[DFT (r2SCAN)] MoIr5 [Cmmm]: cell length a = 3.866 angstrom, b-axis length = 11.56 angstrom, cell parameter along the c axis = 3.881 angstrom, crystal density = 20.24 g cm⁻³, average nearest-neighbor distance = 2.695 angstrom
[MVS] BaCaRuAlO6 [F-43m] (remark: not the ground state): computed bandgap = 0.61 eV
[DFT (PBEsol)] MgHf₂O₅ (magnesium hafnium oxide) [Cmcm, #63]: electron band mass = 0.48 mₑ
[DFT (r2SCAN)] Sr3SnH2 [Cmcm]: electron band mass = 0.24 mₑ
[vdW-DF2] Nb₅Si₃ (niobium silicide) [I4/mcm, #140], under 8 GPa: computed bandgap = 0.00 eV; vs lab value: Nb5Si3 (I4/mcm) at ambient pressure: band gap = 0 eV (metallic, no gap)
[DFT (PBEsol)] RuCo₂GeSi₂ [Amm2, #38], uniaxially strained by +2% along [001]: cell length a = 2.839 angstrom, b-axis length = 4.008 angstrom, cell parameter along the c axis = 12.37 angstrom, crystal density = 8.207 g cm⁻³, average nearest-neighbor distance = 2.448 angstrom, min. Si–1NN distance = 2.427 angstrom
[DFT (r2SCAN)] TiGaCl₆ (titanium gallium chloride) [R-3, #148]: near-Fermi-level density of states (DOS, window half-width ≈ 0.2 eV) = 0.354 states/eV per atom, shear modulus (VRH average) = 27.66 GPa, VRH-averaged elastic modulus E = 65.02 GPa, elastic tensor component C11 = 60.80 GPa, elastic tensor component C12 = 6.93 GPa, elastic tensor component C13 = 22.84 GPa
[DFT (PBEsol)] Ir2CoPt [P4mm], spins parallel: volume per atom = 13.4 Å^3/atom
[LAK] Hf-Ir-Cu-Al compound Hf₃IrCu₂Al₃ [P-62m, #189], under 12 GPa: computed bandgap = 0.00 eV
[DFT (PBEsol)] YNiAl₄Si₂ (yttrium nickel aluminum silicide) [R-3m, #166]: volume per atom = 17.8 Å^3/atom
[hybrid DFT (HSE06)] Ti2Mo8AlNi [P-1]: E_f = 0.01 eV atom⁻¹
[rVV10] C₄Cl₃CoO₄Ge [R3, #146], under 1.5 GPa: volume per atom = 17.3 Å^3/atom
[PET-OMat-S (machine-learned potential)] Mn-Co-Bi compound MnCoBi₃ [Cmmm, #65]: volume per atom = 24.3 Å^3/atom
[PET-MAD-S 1.6 (machine-learned potential)] Cs₂MgSnS₄ (cesium magnesium tin sulfide) [I-42m, #121]: E_f = -1.25 eV atom⁻¹
[DFT (PBEsol)] Co₂BiAsS₂ [P2₁, #4]: shear modulus (VRH average) = 88.76 GPa, VRH-averaged elastic modulus E = 218.7 GPa, isotropic Poisson ratio (VRH) = 0.232, polycrystalline longitudinal elastic wave velocity vl = 5.526 km s⁻¹, polycrystalline transverse sound velocity = 3.264 km s⁻¹
[DFT (PBEsol)] Cu₂PbSeS₂ [Cc, #9]: volume per atom = 21.6 Å^3/atom